DFT results

Task: estimate the RPBE result for N2H4 adsorbed on W(110), with half a layer of O in threefold hollows (2×1) (coverage 0.88 per nm², intact).
Answer: d_min(N_ads-W_surf) 2.35 Å